First-principles data

1. Na2AgTl3S6 in C2/m: PBEsol+D3(BJ) (remark: doubtful: it includes the strain energy of another functional's geometry) mixing enthalpy with respect to R-3m AgTlS2 and R-3m NaTlS2 10.94 meV/atom